1. hydrogen interstitial (H_i) in amorphous InGaZnO4, mean over samples: HISS (remark: a learned potential made the glass; not checked against measurements) transition level below conduction band (+1/-1, between each charge's most stable site, counting only the hydride at -1) -0.51 eV